r2SCAN+rVV10//rev-vdW-DF2 predicts that the MoOCl$_{4}$ + Al → MoOCl$_{3}$ + AlCl reaction with all species adsorbed on Mo(321) (remark: the same calculation in rev-vdW-DF2 missed its lab check; the path may rise further; only an estimate, as no saddle converged; further bonds break past the saddle) has an activation energy E$_{a}$ (reference: reactants adsorbed separately) of 0.30 eV.

RPBE//rev-vdW-DF2 gives the CH$_{2}$C(CH)O + O → CHC(CH)O + OH reaction with all species adsorbed on Ru(10-15) an activation energy E$_{a}$ (reference: reactants adsorbed separately) of 1.87 eV.